| crystal | symmetry | system | method | E_form [eV per atom] |
|---|---|---|---|---|
| orthorhombic HfGeTe3 | Pnma | - | HSE06+D3 | -0.58 |
| triclinic In5SnSb3Te | P1 | - | optB86b-vdW | -0.07 |
| cubic Er4Os7Ge6 | Im-3m | - | r2SCAN | -0.49 |
| SrAu2O4 | I41/a | - | r2SCAN+U | -1.33 |
| cubic Y3GaN | Pm-3m | - | r2SCAN | -1.12 |
| tetragonal Al2GeSe | P-4m2 | - | HSE06 | -0.42 |
| orthorhombic Sr5In2Bi6 | Pbam | - | r2SCAN | -0.86 |
| orthorhombic HfZr3N2 | Amm2 | - | r2SCAN | -1.38 |
| orthorhombic NaYSiO4 | Pnma | - | r2SCAN | -3.22 |
| Zr3RhO | Pnma | no spin | r2SCAN | -1.55 |
| trigonal Ni3Be2Si | P-3m1 | - | PBEsol | -0.56 |
| tetragonal U2RhC2 | I4/mmm | - | r2SCAN | -0.43 |
| cubic Li2NiIn | F-43m | - | r2SCAN+rVV10 | -0.18 |
| tetragonal PtAu3 | P4/mmm | - | r2SCAN | 0.02 |
| triclinic Cu2ZnSnTe2Se2 | P1 | - | r2SCAN | -0.37 |
| hexagonal SrC6 | P63/mmc | - | r2SCAN | -0.08 |